First-principles data

Task: estimate the HSE06+D3 result for ScHTeSe (Cmc2₁, orthorhombic).
Answer: density 4.293 g/cc, average distance from each atom to its closest neighbor 2.138 Å, cell length a 4.024 Å, cell length b 16.73 Å, c 5.805 Å and average of the 4 shortest interatomic distances from the Te site 2.924 Å

Task: estimate the DFT (LDA) result for Ta₅NbMo₆ (Immm, orthorhombic).
Answer: density of states within about 0.4 eV of the Fermi energy 0.729 states/eV per atom